[PET-MAD-S 1.6 (machine-learned potential)] ordered Sn0.25Ge0.75 (R3m), neutral Sn-site vacancy (V_Sn), 28-atom cell, Sn-rich growth conditions: formation energy = 2.4 eV
[PBE+D3(BJ)] ordered W0.25Mo0.75S0.25Te1.75 (Pm), substitutional Cl impurity at the S site (Cl_S), on 1 of 4 sublattice sites: substitution energy = 0.6 eV
[PBE] WTeMoO9 (P3m1): mean electron effective mass = 0.60 electron masses
[PBE] Sn2In2Au (C2/m): shortest distance between two atoms = 2.968 Å
[PBE] (100) TeSe surface (C2), t_film = 5.6 Å (remark: doubtful: it includes the strain energy of another functional's geometry): surface energy = 0.3 J/m²
[PET-OMat-S (machine-learned potential)] Al6WTi (C2/m), neutral Ti antisite on the Al site (Ti_Al) (next to 8 Al, 1 Ti and 3 W), relative to the pure elements, supercell of 24 atoms: formation energy = 0.5 eV
[PBE+D3(BJ)] β-Li3N (P63/mmc), neutral H interstitial defect (H_i), 24 atoms/cell (remark: doubtful: the moment doesn't fit the electron count, so bands are partly filled on this k-mesh): net spin moment of the cell = 0.577 μB, largest spin moment on one atom = 0.117 μB
[LDA] (10-10) Mo2FeRbO8 surface (P-3m1), t_film = 9.7 Å: ionization potential = 5.3 eV
[PBEsol] AlN, neutral interstitial Al (Al_i), 36-atom cell, Al-rich growth conditions (remark: doubtful: it includes the strain energy of another functional's geometry): formation energy = 9.4 eV
[r2SCAN] Al2NP (R3m), neutral N-site vacancy (V_N), 28 atoms/cell (remark: doubtful: the moment doesn't fit the electron count, so bands are partly filled on this k-mesh): computed gap between filled and empty levels = 0.000 eV
[PBEsol] Co4MoTa (F-43m), substitutional Ru impurity at the Co site (Ru_Co), on 1 of 16 sublattice sites: substitution energy = 0.4 eV
[PBEsol] Cu2Co (C2/m): density of states within about 0.2 eV of the Fermi level = 0.946 states/eV per atom, spin polarisation near the Fermi level = -63.08 %, largest spin moment on one atom = 1.514 μB